Computed values

At the LDA level, TiV2Mo9 (Immm) (remark: doubtful: it includes the strain energy of another functional's geometry) shows a mixing energy relative to VMo3 and TiMo3 in the Fm-3m structure of -3.369 meV per atom.